Q: What does rev-vdW-DF2 on r²SCAN+rVV10 geometries give for single Pd atom on freestanding 1H-WSe2 monolayer with an Se divacancy formed by removing the top and bottom Se atoms of one column (remark: not checked against measurements)?
A: The through-sheet diffusion barrier from where the atom lands is 2.93 eV.

Q: What does HSE06+rVV10 on r²SCAN+rVV10 geometries give for single Ga atom on Se-deficient freestanding monolayer 1H-MoSe2, one Se atom removed from the top surface (remark: not checked against measurements; assumes that the spin changes freely)?
A: The Ea for penetration of the sheet from above, from the landing site is 3.80 eV and the penetration barrier from below, relative to the landing site is 2.98 eV.

Q: What does rev-vdW-DF2 on r²SCAN+rVV10 geometries give for one Ga atom on free-standing graphene with a six-atom hole (one ring) whose 6 rim atoms each carry one H (remark: not checked against measurements)?
A: The through-sheet diffusion barrier from where the atom lands is 1.80 eV.

Task: estimate the r²SCAN+rVV10 on rev-vdW-DF2 geometries result for one Mo atom on free-standing pristine monolayer 1H-TaS2 (remark: not checked against measurements; a trap on the path costs more to leave; noisy, as this method makes the sheet falsely magnetic).
Answer: through-sheet diffusion barrier from where the atom lands 2.41 eV

Task: estimate the r²SCAN+rVV10 result for one titanium atom on a free-standing graphene sheet with a four-atom vacancy (a carbon atom and its three bonded neighbours removed) (remark: not checked against measurements; the atom falls into the opening, which then holds it; a hop in from further out wasn't calculated; leaving the opening costs more).
Answer: through-sheet diffusion barrier from where the atom lands 0.00 eV

Task: estimate the r²SCAN+rVV10 result for one Ti atom on free-standing pristine monolayer 1H-WSe2 (remark: not checked against measurements; a trap on the path costs more to leave; the highest hop lies on one face, not in the crossing; assumes that the spin changes freely).
Answer: through-sheet diffusion barrier from where the atom lands 0.75 eV

Q: What does r²SCAN+rVV10 give for Sb adatom on freestanding O-doped divacancy graphene with 4 O atoms substituted at the vacancy edge (remark: not checked against measurements; assumes that the spin changes freely)?
A: The through-sheet diffusion barrier from where the atom lands is 1.70 eV.

Q: What does HSE06+rVV10 on r²SCAN+rVV10 geometries give for single V atom on Se-deficient freestanding monolayer 1H-MoSe2, one Se atom removed from the top surface (remark: not checked against measurements; from below, a trap on the path costs more to leave)?
A: The Ea for penetration of the sheet from above, from the landing site is 2.93 eV and the penetration barrier from below, relative to the landing site is 1.08 eV.

Q: What does r²SCAN+rVV10 give for isolated Li atom on substrate-free 1T-SnS2 single layer with a cross-layer S vacancy pair on nearest-neighbour top and bottom sites (remark: not checked against measurements)?
A: The through-sheet diffusion barrier from where the atom lands is 1.31 eV.

Q: What does r²SCAN+rVV10 give for one Mo atom on free-standing graphene with a divacancy whose 4 rim atoms are replaced by N (remark: not checked against measurements; leaving the opening costs more)?
A: The through-sheet diffusion barrier from where the atom lands is 0.34 eV.

Q: What does RPBE on r²SCAN+rVV10 geometries give for one Mo atom on free-standing monolayer 1H-MoS2 with two neighbouring empty S columns (remark: not checked against measurements; a lower path may be missing; leaving the opening costs more)?
A: The through-sheet diffusion barrier from where the atom lands is 1.95 eV and the through-sheet diffusion barrier from the deepest site is 2.18 eV.

Q: What does r²SCAN+rVV10 give for single Ir atom on freestanding pristine monolayer 1H-MoTe2 (remark: not checked against measurements; a trap on the path costs more to leave)?
A: The through-sheet diffusion barrier from where the atom lands is 0.31 eV.